Calculated properties

MgBeGeO$_{4}$ [I$\bar{4}$] was studied in r²SCAN, where its m$_{e}$* (∥ ab) equals 0.44 mₑ and its electron mass parallel to the c-axis equals 0.42 mₑ. Within r²SCAN, SrHfTeO$_{6}$ [P$\bar{3}$1c] is found to have a m$_{e}$* (∥ ab) of 0.52 mₑ and an electron mass parallel to the c-axis of 1.7 mₑ. Within r²SCAN, CaBO2(OH) [P21/c] is found to have an electron mass 20° off the [10$\bar{1}$] direction of 0.43 mₑ, an electron mass 24° off the [101] direction of 0.58 mₑ and a m$_{e}$* along b of 0.62 mₑ. Na$_{2}$BeGeTe$_{4}$ [I$\bar{4}$] was studied in r2SCAN+rVV10, where its m$_{e}$* (∥ ab) equals 1.2 mₑ and its electron mass parallel to the c-axis equals 0.65 mₑ. K2MgCl3F [Immm] was studied in r²SCAN, where its m$_{e}$* along b equals 0.41 mₑ, its electron mass parallel to the c-axis equals 0.42 mₑ and its a-axis electron effective mass equals 0.50 mₑ. Na$_{2}$AgPtO$_{4}$ [P2/m] was studied in r²SCAN, where its electron effective mass along [101] equals 2.1 mₑ, its m$_{e}$* along b equals 5.3 mₑ and its electron mass 5° off the [10$\bar{1}$] direction equals 29 mₑ. Within r2SCAN+rVV10, RbAgZnSe2 [Cmme] is found to have a m$_{e}$* along b of 0.23 mₑ, an electron mass parallel to the c-axis of 0.31 mₑ and an a-axis electron effective mass of 0.32 mₑ. HgAu$_{2}$S$_{2}$ [C2/m] was studied in r2SCAN+rVV10, where its electron mass 11° off the [10$\bar{1}$] direction equals 0.14 mₑ, its m$_{e}$* along b equals 0.36 mₑ and its electron mass 5° off the [101] direction equals 1.2 mₑ. Within r²SCAN, Cu$_{2}$ZnSnS$_{4}$ (CZTS) [I$\bar{4}$2m] is found to have a m$_{e}$* (∥ ab) of 0.13 mₑ and an electron mass parallel to the c-axis of 0.14 mₑ. Rb$_{2}$Li$_{2}$TiS$_{4}$ [P4$_{2}$/mcm] was studied in r2SCAN+rVV10, where its m$_{e}$* (∥ ab) equals 1.8 mₑ and its electron mass parallel to the c-axis equals 3.3 mₑ. Rb$_{2}$Ti$_{4}$O$_{9}$ (rubidium tetratitanate) [C2/m] was studied in r²SCAN, where its m$_{e}$* along b equals 0.97 mₑ. tetragonal antiperovskite lithium hydroxide chloride was studied in r2SCAN+rVV10, where its m$_{e}$* (∥ ab) equals 0.47 mₑ and its electron mass parallel to the c-axis equals 0.62 mₑ.